According to HSE06 on r²SCAN geometries, an In atom (bonded to 6 O; 3.83 Å from the defect) (the lower in coupling of 2 such) at an O vacancy holding one H (charge +1; as H on metal; the missing O was bonded to 2 In and 1 Zn; nearest metals In at 2.0 Å, In at 2.1 Å, Zn at 2.2 Å, Zn at 3.1 Å and Ga at 3.2 Å) in a-InGaZnO4 at a low density of 5.24 g/cm³ (remark: such values missed their lab check, which had only other elements; a learned potential made the glass; the sign means little, as η is near 1) has a ¹¹⁵In nuclear quadrupole coupling constant (C_Q) of -85 MHz.
According to r²SCAN with semicore states, an In atom (bonded to 6 O at 2.10 to 2.34 Å) in non-crystalline In2O3 (quenched sample no. 3, free of defects) (remark: such values missed their lab check, which had only other elements; a learned potential made the glass) has a ¹¹⁵In nuclear quadrupole coupling constant (C_Q) of 161 MHz.
At the LAK on r²SCAN geometries level, an In atom (bonded to 5 O; 3.68 Å from the defect) at interstitial H (charge -1; as a hydroxyl; nearest metals Zn at 2.3 Å, Zn at 2.5 Å, Zn at 2.7 Å, In at 2.7 Å and In at 2.8 Å) in amorphous multicomponent oxide with In, Ga and Zn cations in a mole ratio of 4:2:3 (remark: such values missed their lab check, which had only other elements; a learned potential made the glass; it may ionize in a larger cell; metals trap two of the electrons, and in HSE06 such forms are almost never as stable as charge +1) shows a ¹¹⁵In nuclear quadrupole coupling constant (C_Q) of 117 MHz.
At the DFT (r2SCAN) level, an In atom (bonded to 5 O; 3.24 Å from the defect) at interstitial H (charge -1; as H on metal; nearest metals Ga at 1.6 Å, Zn at 2.1 Å, Zn at 3.0 Å, In at 3.2 Å and Zn at 3.3 Å) in amorphous In-Ga-Zn oxide (In:Ga:Zn = 1:1:2) (remark: such values missed their lab check, which had only other elements; a learned potential made the glass; usually not the lowest form at this charge; includes a lasting rearrangement of the glass) shows a ¹¹⁵In nuclear quadrupole coupling constant (C_Q) of -214 MHz and an EFG asymmetry parameter η of 0.70.
At the HSE06 on r²SCAN geometries level, an In atom (bonded to 6 O at 2.06 to 2.34 Å) in amorphous In-Ga oxide (In:Ga = 3:1) (defect-free, quenched sample 4) (remark: such values missed their lab check, which had only other elements; a learned potential made the glass) shows a ¹¹⁵In nuclear quadrupole coupling constant (C_Q) of -145 MHz.
At the DFT (r2SCAN) level, an In atom (bonded to 5 O; 3.62 Å from the defect) at an O vacancy (charge 0; the missing O was bonded to 2 In, 1 Ga and 1 Zn; nearest metals Ga at 1.3 Å, In at 2.0 Å, In at 2.4 Å, Zn at 2.5 Å and In at 3.5 Å) in amorphous multicomponent oxide with In, Ga and Zn cations in a mole ratio of 4:1:1 (remark: such values missed their lab check, which had only other elements; a learned potential made the glass) shows a ¹¹⁵In nuclear quadrupole coupling constant (C_Q) of 208 MHz and an EFG asymmetry parameter η of 0.64.
At the DFT (r2SCAN) level, an In atom (bonded to 7 O; to 6 O without the defect; 3.94 Å from the defect) at interstitial H (charge -1; as H on metal; nearest metals Ga at 1.6 Å, In at 2.2 Å, Ga at 3.0 Å, Zn at 3.0 Å and Ga at 3.3 Å) in amorphous multicomponent oxide with In, Ga and Zn cations in a mole ratio of 2:3:1 (remark: such values missed their lab check, which had only other elements; a learned potential made the glass; usually not the lowest form at this charge; includes a lasting rearrangement of the glass) shows a ¹¹⁵In nuclear quadrupole coupling constant (C_Q) of -298 MHz and an EFG asymmetry parameter η of 0.41.
According to LAK on r²SCAN geometries, an In atom (bonded to 5 O and 1 H; to 5 O without the defect; 2.34 Å from the defect) at an O vacancy holding two H (charge 0; as two H on metals; the missing O was bonded to 3 In; nearest metals In at 2.0 Å, In at 2.1 Å, In at 2.3 Å, In at 2.8 Å and In at 3.3 Å) in amorphous indium zinc oxide with an atomic In:Zn ratio of 5:1 (remark: such values missed their lab check, which had only other elements; a learned potential made the glass) has a ¹¹⁵In nuclear quadrupole coupling constant (C_Q) of 237 MHz.
According to LAK on r²SCAN geometries, an In atom (bonded to 5 O; to 4 O without the defect; 2.53 Å from the defect) at interstitial H (charge -1; as a hydroxyl; nearest metals In at 2.5 Å, In at 2.7 Å, Zn at 2.7 Å, In at 2.8 Å and Ga at 3.0 Å) in amorphous multicomponent oxide with In, Ga and Zn cations in a mole ratio of 2:1:1 (remark: such values missed their lab check, which had only other elements; a learned potential made the glass; metals trap two of the electrons, and in HSE06 such forms are almost never as stable as charge +1; includes a lasting rearrangement of the glass) has a ¹¹⁵In nuclear quadrupole coupling constant (C_Q) of 138 MHz.
According to DFT (r2SCAN), an In atom (bonded to 6 O at 2.15 to 2.22 Å) in amorphous multicomponent oxide with In, Ga and Zn cations in a mole ratio of 10:1:1 (quenched sample no. 1, free of defects) (remark: such values missed their lab check, which had only other elements; a learned potential made the glass) has a ¹¹⁵In nuclear quadrupole coupling constant (C_Q) of -34 MHz and an EFG asymmetry parameter η of 0.88.
According to DFT (r2SCAN), an In atom (bonded to 6 O; 3.19 Å from the defect) at an O vacancy holding one H (charge +1; as H on metal; the missing O was bonded to 2 In and 1 Zn; nearest metals In at 2.1 Å, In at 2.1 Å, Zn at 2.2 Å, In at 3.2 Å and Zn at 3.2 Å) in amorphous In-Ga-Zn oxide (In:Ga:Zn = 5:1:3) (remark: such values missed their lab check, which had only other elements; a learned potential made the glass; the sign means little, as η is near 1) has a ¹¹⁵In nuclear quadrupole coupling constant (C_Q) of -78 MHz and an EFG asymmetry parameter η of 0.95.
At the DFT (r2SCAN) level, an In atom (bonded to 5 O at 2.07 to 2.16 Å) in amorphous multicomponent oxide with In, Ga and Zn cations in a mole ratio of 3:1:1 (quenched sample no. 1, free of defects) (remark: such values missed their lab check, which had only other elements; a learned potential made the glass) shows a ¹¹⁵In nuclear quadrupole coupling constant (C_Q) of 167 MHz and an EFG asymmetry parameter η of 0.22.